Calculated properties

Compound; Case; Functional; Remark; Desorption energy of the gaseous product [eV]
SiO2(101) surface (α-cristobalite) bearing 4.9 OH/nm² as single silanols; reaction O-H* + HfCp(NMe2)3 → O-Hf(NMe2)3* + CpH (first ligand exchange), cell cross-section 1.63 nm² parallel to the surface; rev-vdW-DF2//r²SCAN+rVV10; "not checked against measurements; includes a rearrangement after desorption; other bonds change too"; -0.51